DFT results

[HSE06] CaScZnGa(110) surface (space group F4̄3m, No. 216), 7.3 Å film: density of states within about 0.2 eV of the Fermi level = 0.454 states/eV per atom
[HSE06] Sc₅HfN₆(010) surface (space group C2/m, No. 12), 4.7 Å film: density of states within about 0.2 eV of the Fermi level = 0.165 states/eV per atom
[r2SCAN+rVV10] VPd₂NiGe₂(100) surface (space group P2₁/m, No. 11), 18.6 Å film: density of states within about 0.2 eV of the Fermi level = 0.618 states/eV per atom
[MVS] TiMo₂Ga₂ (space group P4/mbm, No. 127): density of states within about 0.2 eV of the Fermi level = 0.341 states/eV per atom
[LDA] MgRuCoSi(110) surface (space group F4̄3m, No. 216), 12.3 Å film: density of states within about 0.2 eV of the Fermi level = 0.907 states/eV per atom
[r2SCAN+D3(BJ)] CaPd₂PAs(100) surface (space group I4mm, No. 107), 8.4 Å film: density of states within about 0.2 eV of the Fermi level = 0.352 states/eV per atom
[vdW-DF2] La₂PdCu (space group Amm2, No. 38): density of states within about 0.2 eV of the Fermi level = 1.060 states/eV per atom, mean Fermi velocity = 3.109 10⁵ m/s
[LDA] IrCo₂Ni(112̄0) surface (space group P6̄m2, No. 187), 7.8 Å film: density of states within about 0.2 eV of the Fermi level = 1.693 states/eV per atom, spin polarisation near the Fermi level = -47.22 %, largest spin moment on one atom = 1.887 μB
[PBEsol] CoNi₅(112̄0) surface (space group P6̄m2, No. 187), 7.3 Å film: density of states within about 0.2 eV of the Fermi level = 1.524 states/eV per atom, spin polarisation near the Fermi level = -81.51 %, largest spin moment on one atom = 1.959 μB
[LDA] Ti6PtGe2 (space group P-62m): density of states within about 0.2 eV of the Fermi level = 0.982 states/eV per atom
[SOGGA] Y₃GeTe₂ (space group Immm, No. 71): density of states within about 0.2 eV of the Fermi level = 0.339 states/eV per atom
[optB86b-vdW] MgYPdAu (space group F4̄3m, No. 216): density of states within about 0.2 eV of the Fermi level = 0.582 states/eV per atom, mean Fermi velocity = 6.811 10⁵ m/s